Calculated properties

formula; space group; case; method; remark; substitutional energy [eV]
hexagonal titanium monosulfide; P6_3/mmc; Zr_Ti defect, 1/18 substitution; PET-OMAD-S (machine-learned potential); -; 0.02
RhNiAuIn; F-43m; Ga substituting for Au, 1 in 8; PBEsol; -; -1.37
tetragonal ScPd5As; P4/mmm; Al_As defect, 1/4 substitution; HSE06; -; -0.86
trigonal NbTi2Si2C5; P3m1; Ga_Si defect (site 1 of 2), 1/8 substitution; r²SCAN; -; 0.68
Sc2S3; Fddd; Ru substituting for Sc (site 2 of 2), 1 in 16; PBEsol; -; 5.27
Sr2Pt4AlGe3; P-4m2; Si substituting for Ge (4-fold site), 1 in 12; HSE06; -; -0.23
tetragonal KNa2CrO4; I-42m; Ba_K defect, 1/4 substitution; AM05; doubtful: it includes the strain energy of another functional's geometry; -1.54
orthorhombic Sc2Pd5Al; Pbam; Pt_Pd defect (next to 2 Al, 7 Pd and 4 Sc), 1/20 substitution; r²SCAN; -; -0.60
rhombohedral Ta3TiVC5; R3m; Hf_Ta defect (site 3 of 3), 1/12 substitution; TM; doubtful: it includes the strain energy of another functional's geometry; -0.75
tetragonal AgCuTl2Cl6; I4/mmm; Ge_Tl defect, 1/8 substitution; r²SCAN; doubtful: the cell's symmetry or starting geometry may have kept it from a lower structure; 1.83
rhombohedral Mo3N2; R-3m; P_N defect, 1/14 substitution; PBEsol; -; 1.83
orthorhombic lanthanum cuprate; Cmce; Cl_O defect (6-fold site), 1/16 substitution; r²SCAN; -; 2.95
ScPd9Ag2; P4/mmm; Cd substituting for Ag, 1 in 8; PET-OMat-S (machine-learned potential); -; -0.82
monoclinic ZrTi2TaN4; P2/m; Pb_Zr defect, 1/4 substitution; r2SCAN-L; doubtful: it includes the strain energy of another functional's geometry; 7.52
ordered W0.5Mo0.5Se0.5Te1.5; -; S_Te defect (site 1 of 3) in a sheet, 1/18 substitution; r²SCAN; -; -1.18
tetragonal ordered Cd0.25Zn0.75S0.5Se0.5; P-4m2; N_S defect, 1/8 substitution; HSE06; -; 4.32
tetragonal Si6Ge5Sn; P-4m2; As_Ge defect (site 3 of 3), 1/20 substitution; PBEsol; -; 0.30
monoclinic Hf3PtS8; C2/m; Bi_S defect (site 3 of 4), 1/24 substitution; LDA; doubtful: it includes the strain energy of another functional's geometry; 2.41
monoclinic ordered YSc0.5Al0.5N2; C2/m; Zr_Y defect, 1/8 substitution; BEEF-vdW; doubtful: it includes the strain energy of another functional's geometry; -0.43
tetragonal YZnGa2; P4/mmm; Ca_Y defect, 1/8 substitution; HSE06; -; 1.33
orthorhombic Mg8Ag2In; Imm2; Sn_In defect, 1/4 substitution; PBEsol; -; -0.20
stannite copper cadmium tin sulfide; I-42m; I_S defect, 1/16 substitution; r2SCAN+D3(BJ)-ATM; -; 1.37
scandium aluminate perovskite; Pnma; Te_Al defect, 1/8 substitution; r2SCAN+rVV10; -; 11.60
tetragonal ordered Cd0.8Zn0.2S; I-4; Br_S defect (next to 4 Cd), 1/15 substitution; PET-OMat-S (machine-learned potential); -; 0.28